Na3InO3 [P21/c] was studied in r2SCAN, where its net spin moment equals 0.00 μB/atom.